corundum (Al2O3), substitutional N on the O site, charge +2, spin 1/2, about C1 symmetry, nucleus: Al with 5 O at 1.83 to 1.96 Å and 1 N at 2.11 Å, 2.11 Å from the atom with the most spin; DD-PBE0 on HSE06 geometries; ²⁷Al quadrupolar coupling constant 5.10 MHz; Voronoi spin population of the atom 0.004 electrons
wurtzite AlN (space group P63mc), As on Al's site, charge -3, spin 1/2, about C1 symmetry, nucleus: Al with 4 N at 1.81 to 1.90 Å, 3.22 Å from the atom with the most spin; HSE06 (remark: this charge is never the stable one); ²⁷Al quadrupolar coupling constant -4.97 MHz; η_EFG 0.54; Voronoi spin population of the atom 0.007 electrons; integrated s spin density inside the atomic PAW sphere 0.003 electrons; atomic p spin population ρp (PAW sphere) 0.004 electrons; d contribution to the site's PAW-sphere spin magnetisation 0.002 electrons